Within DFT-HSE06, CoAl5 (P-3m1) is found to have a density of states within about 0.4 eV of the Fermi energy of 0.362 states/eV per atom, a spin polarization near EF of -10.37 % and a max. atomic spin moment ms of 1.420 μ_B.